Compound & System & Functional & Remark & Reaction energy per added molecule (on going from 3.63 to 4.15 per nm², negative if favourable) [eV] & Reaction energy per added molecule (on going from 4.15 to 4.84 per nm², negative if favourable) [eV] \\
\hline
bare Al(111) & ordered monolayer of the thiol C11H22S (R-SH → RS* + ½ H2, R = undec-10-enyl) & rev-vdW-DF2 & not checked against measurements; a thicker slab binds a little more weakly; a small difference, which magnifies errors & -1.9 & -1.4 \\